## polar orthorhombic (space group No. 29) ZrO₂ co-substituted with La (6.25% of cation sites) and Ti (3.12% of cation sites) plus compensating O-site vacancies (1.56% of O sites), no applied stress, one quasirandom Zr₂₉La₂TiO₆₃ supercell, lowest-energy route found for polarity inversion of 32 f.u., path unconstrained
DFT-PBEsol results
remark: not checked against measurements
switching barrier: 12.5 meV per formula unit

## amorphous gallium zinc oxide with an atomic Ga:Zn ratio of 1:1, O vacancy holding one H (charge 0; as H on metal; the missing O was bonded to 2 Ga and 1 Zn; nearest metals Ga at 1.6 Å, Ga at 1.9 Å, Zn at 2.5 Å, Zn at 3.0 Å and Zn at 3.3 Å)
LAK on r2SCAN geometries results
remark: not checked against measurements; a learned potential made the glass; this form is never the stable one in HSE06
standard deviation of the whole ESR pattern from In, Ga and H hyperfine splittings: 84.1 mT
standard deviation of the whole ESR pattern from In, Ga and H hyperfine splittings (without the nucleus that adds most): 8.2 mT
participation ratio of the spin (as a share of a cell of about 160 atoms): 0.042

## 4H-carborundum (space group P6₃mc, hexagonal), Si-on-C antisite defect, 4H polytype, charge +1, spin 1/2, on the quasi-cubic site of C, about C1 symmetry, nucleus: Si with 3 C at 1.85 to 1.87 Å and 1 Si at 2.22 Å, 2.22 Å from the atom with the most spin
r2SCAN on HSE06 geometries results
remark: the isotropic part lacks core polarization
isotropic ²⁹Si hyperfine coupling a: -10.5 MHz
axial ²⁹Si hyperfine coupling b (A∥ = a + 2b): -15.7 MHz

## o-HfO₂ (Pca2₁, polar), film constrained in plane to the (101) net of the polar phase, biaxially strained by +2%, in its own energetically favored orientation
r2SCAN+rVV10 results
remark: not checked against measurements
theoretical band gap: 4.90 eV